DFT results

| Compound | Space group | Case | Theory | Remark | Result | measured |
|---|---|---|---|---|---|---|
| Ti6CuSe2 | P-62m | - | DFT-r2SCAN | - | theoretical E_gap 0.0 eV | - |
| La₃ScO₆ | Amm2, #38 | (010) surface, 9.3 Å thick film | DFT-PBEsol | - | surface formation energy 1.5 J/m² | - |
| bcc chromium | - | (311) surface, 3.8 Å thick film | DFT-r2SCAN | doubtful | surface formation energy 2.1 J/m² | Cr (bcc, Im-3m): mean surface energy = 2.2 J/m² |
| Ga7P6As | Cm | S substituting for P (site 4 of 6), 1 in 12 | DFT-PBEsol | doubtful: it relaxed to a cell whose proportions differ from the given one's by over 8% | substitutional energy 0.5 eV | - |
| Ag₃SiTe₄ | Pmn2₁, #31 | neutral Si vacancy, 32-atom supercell, referenced to the pure elements | DFT-r2SCAN | doubtful: it includes the strain energy of another functional's geometry | defect formation energy 1.6 eV | - |
| Sr2PdGa10 | I4/mmm | (101) surface, 8.6 Å film | DFT-PBEsol | - | WF 4.0 eV | - |
| Ti₃Cu₂Ga | P4/mmm, #123 | - | DFT-r2SCAN | - | a-axis length 2.810 Å; c 11.05 Å; D_calc 6.483 g/cc; ⟨dNN⟩ 2.693 Å; closest atom–atom distance 2.669 Å | - |
| MgSnZn₂O₄ | Cm, #8 | (010) surface, 5.0 Å thick film | SG4 | - | VBM depth below vacuum 4.6 eV | - |